crystal & space group & case & expt. & method & remark & result \\
\hline
stannite copper cadmium tin sulfide & - & Fe$_{Cu}$ defect, 1 in 8 & - & PBEsol+SOC & - & M$_{tot}$ per cell 3.075 μB; maximum atom-resolved spin moment 2.784 μB; max. abs. orbital moment on a single atom 0.091 μB \\
tetragonal Al2 Se4 Te1 & I4/m & - & - & PET-OMAD-S (machine-learned potential) & - & C$_{44}$ 22.23 GPa; Hill-averaged Poisson ratio 0.145; polycrystalline longitudinal elastic wave velocity v$_{l}$ 3.363 km/s; polycrystalline transverse sound velocity 2.167 km/s; Debye temperature derived from elastic moduli 242.1 K \\
hexagonal Ge3 Si2 Sn1 & P6$_{3}$mc & V$_{Ge}^{0}$ defect (next to 4 Si), 36-atom cell, from the pure elements & - & MACE-MPA-0 (machine-learned potential) & - & formation energy E$_{f}$ 2.12 eV \\
tetragonal In1 Ni4 Sn6 & I$\bar{4}$2m & (001) slab, 14.1 Å film & - & DFT-LDA & - & D(E) averaged from about 0.2 eV below to about 0.2 eV above E$_{F}$ 0.488 states/eV per atom \\
Ge3As2P & C2/m & neutral Ge vacancy (next to 3 As and 1 Ge), 36-atom cell, from the pure elements & - & rVV10 & doubtful: the cell, or its vacuum, may be too small for this result & formation energy E$_{f}$ 2.21 eV \\
orthorhombic Cs1 Rb1 Te3 & Cmc2$_{1}$ & (110) slab, 13.7 Å film & - & TASK & - & electron affinity χ 2.42 eV \\
Ca3Cu2Mn2Sb4 & P-3m1 & neutral Sb vacancy (3-fold site), 33-atom cell, from the pure elements & - & GGA-PBEsol & - & formation energy E$_{f}$ 3.55 eV \\
tetragonal Pd2 Zr1 & I4/mmm & - & a = 3.4 Å (tI6) & GGA-PBEsol & - & unit-cell edge length a 3.416 Å; unit cell dimension c 8.609 Å \\
tetragonal Ag1 Mg2 Y3 & P4/mmm & (110) slab, 7.8 Å film & - & BEEF-vdW & - & D(E) averaged from about 0.2 eV below to about 0.2 eV above E$_{F}$ 1.272 states/eV per atom \\
moganite (silica) & C2/c & Li$_{Si}$ defect (site 2 of 2), 1 in 18 & - & HSE & - & substitutional energy 11.33 eV \\
tetragonal Co1 Pt4 & I4/mmm & Fe$_{Co}$ defect, 1 in 5 & - & GGA-PBEsol & - & D(E) averaged from about 0.4 eV below to about 0.4 eV above E$_{F}$ 1.232 states/eV per atom; spin polarization near the Fermi level -12.02 %; M$_{tot}$ per cell 14.89 μB; maximum atom-resolved spin moment 3.024 μB \\
orthorhombic Nb1 Se8 W3 & Imm2 & Fe$_{W}$ defect (site 1 of 2), 1 in 6 & - & r2SCAN-L & doubtful: it includes the strain energy of another functional's geometry & substitutional energy 0.89 eV \\
monoclinic Al2 Au8 Mg1 & C2/m & - & - & WC & doubtful: it includes the strain energy of another functional's geometry & heat of formation -0.35 eV atom⁻¹ \\
Mg1 Sb1 Zr1 & - & film with its surfaces parallel to the (001) planes, about 7 Å thick (on the ordered crystal's own axes), with Y for the outermost Mg & - & GGA-PBEsol & - & D(E) averaged from about 0.2 eV below to about 0.2 eV above E$_{F}$ 0.999 states/eV per atom \\
orthorhombic Mg2 S1 Se4 Zn3 & Imm2 & (010) slab, 8.1 Å film & - & HISS & - & valence band maximum below the vacuum level 6.87 eV \\
trigonal ordered PtSe$_{1.2}$Te$_{0.8}$ & P3m1 & Cl$_{Se}$ defect (site 4 of 6), 1 in 18 & - & PET-OMAD-S (machine-learned potential) & doubtful: it includes the strain energy of another functional's geometry & substitutional energy 0.48 eV \\